With transition-state theory on HSE06-D3(BJ)//r²SCAN+rVV10, we obtain for the reaction O-H* + MoO2Cl2 → O-MoO2Cl* + HCl at a full inhibitor layer of bis(dimethylamino)dimethylsilane (bound by SiMe2(NMe2)2 + H* → SiC4H12N* + C2H7N; 1.7 per nm²) on OH-terminated amorphous HfO2 (6.7 OH nm⁻²) (1.19 nm² supercell, gas pressure 10 Pa) (remark: not checked against measurements; a structure isn't fully relaxed; from a constrained structure, not a true saddle; one patch of a glass that a learned potential made; with estimated vibrations) a log10 of the net rate per site in s⁻¹, ignoring competing reactions (250 °C) of 4.2, a log10 of the net rate per site in s⁻¹, ignoring competing reactions (400 °C) of 4.2 and a log10 of the net rate per site in s⁻¹, ignoring competing reactions (550 °C) of 4.1. Calculations on the reaction O-H* + Ir(MeCp)(chd) → O-Ir(MeCp)(chd·H)* (Ir(MeCp)(chd) = (1,3-cyclohexadiene)(methylcyclopentadienyl)iridium) on OH-terminated amorphous SiO2 (4.1 OH nm⁻²) (1.45 nm² supercell, gas pressure 10 Pa) with transition-state theory on ωB97M-V//r²SCAN+rVV10 (remark: r2SCAN+rVV10 missed its lab check on sticking probabilities; one patch of a glass that a learned potential made; the product can fall back, so it assumes a further step that takes 1 s; the saddle may be that of another motion; the slab has a lower form; with estimated vibrations) yield a log10 of the net rate per site in s⁻¹, ignoring competing reactions (150 °C) of -4.2, a log10 of the net rate per site in s⁻¹, ignoring competing reactions (250 °C) of -6.3, a log10 of the net rate per site in s⁻¹, ignoring competing reactions (350 °C) of -7.8 and a log10 of the net rate per site in s⁻¹, ignoring competing reactions (450 °C) of -8.8. With r²SCAN+rVV10, we obtain for the reaction SiMe2(C2H4CF3)(NMe2) → SiMe2(C2H4CF3)* + NMe2* (SiMe2(C2H4CF3)(NMe2) = (dimethylamino)dimethyl(3,3,3-trifluoropropyl)silane) on clean TiN(100) (1.16 nm² supercell) (remark: this method missed its lab check on barriers) an activation barrier (from the adsorbed state) of 1.21 eV and a transition-state energy (relative to the separated reactants) of -0.19 eV. With transition-state theory on optB88-vdW//r²SCAN+rVV10, we obtain for the reaction Hf(NMe2)4 → C8H23HfN4* + H* (by C-H scission; Hf(NMe2)4 = tetrakis(dimethylamido)hafnium) at a full inhibitor layer of FC6H4NH2 (bound by FC6H4NH2 → C6H5NF* + ½ H2; 2.7 per nm²), less one molecule per cell, on pristine W(110) (1.48 nm² supercell, gas pressure 10 Pa) (remark: not checked against measurements; with estimated vibrations) a Arrhenius activation energy of the reaction from the adsorbed state (250 °C) of 0.41 eV, a log10 of the rate constant of the reaction from the adsorbed state in s⁻¹ (250 °C) of 9.1, a log10 of the reverse rate constant in s⁻¹ (250 °C) of 4.3 and a log10 of the reaction probability per collision (250 °C) of -2.3. With r²SCAN+rVV10, we obtain for the reaction Ru(tmm)(CO)3 → Ru(tmm)(CO)2* + CO* (Ru(tmm)(CO)3 = tricarbonyl(trimethylenemethane)ruthenium) at a full inhibitor layer of pinacolborane (bound by HBpin → BC6H12O2* + ½ H2; 2.5 per nm²), less one molecule per cell, on pristine Ru(0001) (1.57 nm² supercell) (remark: not checked against measurements) a reaction energy (from the separated reactants to the adsorbed products) of -4.21 eV.